According to r2SCAN on r2SCAN+rVV10 geometries, the reaction Si-O + HCl → Si-Cl + H-O of one molecule with one Si-O bond in borophosphosilicate glass with three B and two P to 14 Si (modelled as Si28B6P4O75) (at one 1.61 Å bond picked as typical, with the attacked Si bonded to 4 O, and the leaving O to 2 Si at an angle of 147° to the bond) (remark: barely checked against measurements; the glass is a bond-switching model; probably about 0.2 eV too low, to judge by coupled cluster on molecules; the highest of 2 saddles) has an energy of the transition state with respect to the separated reactants (free molecule and glass) of 1.81 eV and a reaction barrier measured from the molecule's most stable state beside the bond of 1.96 eV. According to LAK on r2SCAN geometries, a Ga atom (bonded to 4 O; 3.12 Å from the defect) at interstitial H (charge -1; as a hydroxyl; nearest metals Ga at 2.5 Å, Ga at 2.6 Å, Ga at 3.1 Å, Ga at 3.1 Å and Ga at 3.2 Å) in amorphous Ga2O3 (remark: such values missed their lab check; a learned potential made the glass; metals trap two of the electrons; includes a lasting rearrangement of the glass) has a nuclear quadrupole coupling constant C_Q of ⁷¹Ga of -20.0 MHz. At the rev-vdW-DF2 level, the reaction Ni(CH2CHCH2)(Cp)* → Ni(CH2CCH2)(Cp)* + H* on Si-terminated NiSi2(111) precovered with 2.6 N(CH3)2 per nm² (1.15 nm² cell) (remark: this method missed its lab check on clean surfaces' barriers; the clean surface's value is doubtful; it binds differently on the clean surface) shows a transition-state destabilisation relative to the clean surface, both energies referenced to the gas (positive = less stable) of 1.12 eV. At the optB86b-vdW on r2SCAN geometries level, dissolved Cu in ScAl (space group Pm-3m) (rich limits set by the pure elements or spontaneous vacancies, ignoring other compounds) (remark: the same calculation in r2SCAN missed its lab check; may not be converged with the cell's size; this route is in doubt) shows a Q (V_Sc mechanism, equilibrium, Sc-rich, from the most stable site) of 4.05 eV and an equilibrium activation energy for diffusion by the Sc vacancy mechanism, relative to its most stable site (Al-rich limit) of 1.70 eV. According to HSE, a Si dangling bond with two Si back bonds and one O back bond near the Si(001)/HfO2 interface after Br addition (0.5 Å into the Si from interface 1, the upper (001) face of Si against HfO2) (remark: one site in one model; shallow levels aren't counted; a lower structure may be missing; the passivant also bonds to other atoms) has a charge state of lowest formation energy over the whole Si band gap of 0.00 e. According to r²SCAN, an O atom (bonded to 2 In and 1 Ga at 1.89 to 2.21 Å) in amorphous In-Ga oxide (In:Ga = 3:1) (defect-free, quenched sample 6) (remark: such values missed their lab check; a learned potential made the glass) has a NQCC C_Q for ¹⁷O of 4.04 MHz and a quadrupolar asymmetry parameter ηQ of 0.61. According to TASK, the O interstitial near the amorphous Al2O3/monolayer MoS2 interface (5.5 Å into the amorphous Al2O3 from interface 1, bonded to 2 Al + 1 O at charge +1, bonded to 3 Al at charge -2) (remark: one site in one model; its depth differs with its charge; the same calculation in HSE06 missed its lab check) has an effective electron correlation energy, U_eff, of the defect in charge state 0 of 1.08 eV. At the LAK ΔSCF on r2SCAN geometries level, the amorphous oxide of In and Ga in the atomic ratio 2:1 (defect-free) (remark: such values missed their lab check; a learned potential made the glass) shows a shift of the mean BE(O 1s) − BE(In 3d) versus crystalline In2O3, maximum over 8 quenched samples of 0.07 eV and a between-sample variability (1 s.d.) of the shift in the mean O 1s binding energy referenced to In 3d, for 8 quenched samples of 0.06 eV. According to HSE, Ta on Sn's site next to a vacancy of Sn in rutile SnO2 (space group P42/mnm) (charge -2, spin 1/2, about C1 symmetry, nucleus: Sn with 6 O at 1.93 to 2.12 Å, 2.1 Å from the atom with the most spin) has a Voronoi spin population of the atom of -0.005 electrons, a s-projected spin magnetization within the atom's PAW sphere of -0.004 electrons, a site-projected net spin of p character (PAW sphere) of -0.007 electrons, a d contribution to the site's PAW-sphere spin magnetisation of -0.001 electrons and an atomic f spin population ρf (PAW sphere) of 0.002 electrons. At the r²SCAN level, an O atom (bonded to 1 In, 1 Ga and 2 Zn; 3.04 Å from the defect) at an O vacancy (charge 0; the missing O was bonded to 3 In; nearest metals In at 1.8 Å, In at 2.0 Å, In at 2.5 Å, Zn at 3.4 Å and Ga at 3.5 Å) in non-crystalline In–Ga–Zn oxide with [In]:[Ga]:[Zn] = 2:3:1 (remark: not checked against measurements; a learned potential made the glass; with the core hole its sign may differ) shows an O 1s BE shift (initial state only) vs. mean O BE of the defect-free film of 0.33 eV and a change in the atom's initial-state O 1s binding energy on introducing the defect of 0.23 eV. According to PBEsol (partly with r2SCAN force constants) + T-matrix, a hydrogen dopant on a carbon site in 3C-SiC (neutral, 1 unpaired electron, H relaxed off the site) (remark: not checked against measurements; leaves out scattering by the defect's spin or reorientation; from a small supercell, whose images affect the defect strongly) has a lowest resonance frequency in phonon scattering from the phase shifts, including broad resonances of 4.9 THz. At the PBEsol (partly with r2SCAN force constants) + T-matrix and Boltzmann transport level, Ti on Mg's site in MgO (space group Fm-3m) (charge +1, 1 unpaired electron, no free-carrier scattering, 1e20 defects/cm³) (remark: the same calculation in r2SCAN missed its lab check on dopants that give free carriers; leaves out scattering by the defect's spin or reorientation; sensitive to a small gap between the defect's levels) shows a κ_lat at 300 K with the defects modeled as pure mass disorder of 48.6 W/(m·K).